First-principles data

1. cubic SiSn (space group No. 225): GFN1-xTB (tight binding) total-energy difference E − E_P-3m1 -97.80 meV/atom